1. Sn2TiSiO6 in R3: SCAN+rVV10 (remark: doubtful: it includes the strain energy of another functional's geometry) formation energy -2.48 eV atom⁻¹
2. lead thiosilicate (Pb2SiS4) in Ama2, orthorhombic: LDA (remark: doubtful: it includes the strain energy of another functional's geometry) formation energy -0.67 eV atom⁻¹
3. Ta3Mo3Pt2 in R32, rhombohedral: WC formation energy -0.32 eV atom⁻¹
4. Au2SiSe3 in Imm2, orthorhombic: PBEsol formation energy -0.05 eV atom⁻¹
5. Ti3Se4Te2 in P3m1, trigonal: optPBE-vdW formation energy -1.01 eV atom⁻¹
6. CGe2Si5 in P3m1, trigonal: HSE06 formation energy 0.33 eV atom⁻¹
7. Sc6CoRu3Ni2 in I4mm, tetragonal: LDA (remark: doubtful: it includes the strain energy of another functional's geometry) formation energy -0.54 eV atom⁻¹
8. Na2MnSnI6 in R3: r2SCAN formation energy -1.11 eV atom⁻¹